First-principles data

formula & symmetry & system & theory & wavenumber below which vibrational modes carry 50% of the heat current [cm-1] & wavenumber below which vibrational modes carry 90% of the heat current [cm-1] \\
\hline
Cu1 K3 S2 & No. 167 & for T = 300 K & r2SCAN+rVV10 & 34 & 85 \\